First-principles data

[HSE06] quartz (SiO₂) (P3₂21), Cuᵢ–Hf_Si pair, charge 0, spin 1/2, about C1 symmetry, nucleus: O with 1 Si at 1.59 Å and 1 Hf at 1.98 Å, 2.56 Å from the atom with the most spin (remark: this charge is never the stable one): isotropic hyperfine interaction with the oxygen-17 nucleus = -45.1 MHz, anisotropic part b of the ¹⁷O hyperfine interaction (A∥ = a_iso + 2b) = -14.4 MHz, ¹⁷O nuclear quadrupole coupling e²Qq/h = -2.71 MHz, asymmetry parameter of the electric-field-gradient (EFG) tensor = 0.33, spin density integrated over the atom's Voronoi cell = 0.103 electrons, PAW-sphere s spin population of the atom = 0.005 electrons
[r²SCAN+rVV10//rev-vdW-DF2] surface reaction SiHCl₃_ads → SiCl₃_ads + H_ads on Ti₅Si₃(0001), Si/Ti termination (remark: not checked against measurements; run without spin, with rev-vdW-DF2's change with spin added; the program warned about an electronic state): reaction energy relative to isolated adsorbed species, without coadsorbate interactions = -1.54 eV
[r²SCAN+rVV10] Sr,W-codoped polar orthorhombic ZrO₂ (Pca2₁) with 3.12% Sr and 3.12% W on the cation sites, stress-free boundary conditions, one quasirandom Zr₃₀SrWO₆₄ simulation cell, whole-cell polarization switching that swaps polar and spacer layers (remark: this method missed its lab check; real films switch at far lower fields): intrinsic coercive field from the maximum slope of the switching path, forward = 8.0 MV/cm, intrinsic switching field from the maximum slope of the energy path, backward = 7.5 MV/cm
[r²SCAN on HSE06 geometries] cubic Y₂O₃ (Ia3̄), V_O–Al_Y pair, net charge -1, electron spin 1/2, host Y site with 6 bonds to O averaging 2.28 Å, symmetry close to C1: net unpaired spin on all aluminum atoms combined = 0.10 electrons, net unpaired spin on all oxygen atoms combined = 0.27 electrons, net unpaired spin on all yttrium atoms combined = 0.62 electrons